DFT results

## gas-phase reaction Ru(C2H5)Cp(CO)2 + Si(CH3)(OSiH3)3 → Ru(CH3)Cp(CO)2 + Si(OSiH3)3(CH2CH3), second reactant: a molecular model of a methyl; surface modeled: a low-k organosilicate
ωB97X-D3(BJ) results
reacting Ru-C bond length in reactant 1: 2.13 Å
Mayer bond order (MBO) of the reactive Ru–C bond in the first reactant: 0.91
Hirshfeld stockholder charge of the first reactant's ruthenium atom: 0.33 e
length of the silicon–carbon bond that reacts in the second reactant: 1.84 Å
Mayer bond index for the Si-C bond that reacts in the second reactant: 1.22
Hirshfeld atomic charge of Si at the reaction center in reactant 2: 0.57 e

## the transition state of the gas-phase ligand exchange Ru(CH3)Cp(CO)2 + GeH4 → RuHCp(CO)2 + GeH3CH3, singlet path, step 2 of 2
ωB97X-D3(BJ) results
d(Ru–C) for the bond broken by the reaction: 2.17 Å
Mayer bond index of the Ru-C bond that the reaction cleaves: 0.63
d(Ge–H) for the bond broken by the reaction: 2.42 Å
Mayer bond index of the Ge-H bond that the reaction cleaves: 0.07
r_Ru–H (bond formed during the reaction): 1.55 Å
Mayer bond index of the Ru-H bond that the reaction creates: 0.85